Calculated properties

formula; space group; theory; formation energy per atom [eV/atom]
K4NaPu3O8; R-3m, rhombohedral; r2SCAN; -2.61
FrAgInF6; P-1, triclinic; r2SCAN; -2.38
Cu6AuGa; P-6m2, hexagonal; r2SCAN; -0.06
La2IrCuGe4; Amm2; r2SCAN; -0.79
ScIr4Sn6; I-42m; r2SCAN; -0.38
Cs2Rb2BeSb2; R-3m, rhombohedral; r2SCAN+rVV10; -0.49
Rb3Y2US6; C2/m; r2SCAN+rVV10; -2.03
W2Co3Si Laves phase; -; r2SCAN; -0.17
B3N3Cl6; R3, rhombohedral; r2SCAN+rVV10; -0.71
NH4In(C2O4)2·2H2O; P6222, hexagonal; r2SCAN+rVV10; -1.12
CaAuInGa; Amm2, orthorhombic; r2SCAN; -0.61
V2CoNi; P4/mmm; r2SCAN; -0.12